Hf3ZrS8 (P-4m2) | MACE-MPA-0 (machine-learned potential) | average volume per atom: 20.7 Å3/atom
In3AlN4 (No. 160) | DFT-PBE | average volume per atom: 14.7 Å3/atom